4H-SiC, F–Mg defect pair (F$_{i}$–Mg$_{Si}$), 4H polytype, charge +1, spin 1, on the quasi-cubic site of Si, about Cs symmetry, nucleus: Si with 4 C at 1.85 to 1.89 Å, 1.85 Å from the atom with the most spin, mean of 2 alike, the higher in isotropic coupling's size of 2 such by PBEsol on HSE06 geometries (remark: the isotropic part lacks core polarization) → ²⁹Si isotropic hyperfine coupling constant 9.00 MHz, anisotropic ²⁹Si hyperfine constant b (A∥ = a + 2b) -0.33 MHz
diamond cubic Si in No. 227, Si–Bi defect pair (Si$_{i}$–Bi$_{Si}$), charge 0, spin 1/2, about Cs symmetry, nucleus: Si with 4 Si at 2.33 to 2.41 Å, 3.22 Å from the atom with the most spin, mean of 2 alike by DD-PBE0 on HSE06 geometries (remark: the isotropic part lacks core polarization) → ²⁹Si isotropic hyperfine coupling constant -19.1 MHz, anisotropic ²⁹Si hyperfine constant b (A∥ = a + 2b) -0.76 MHz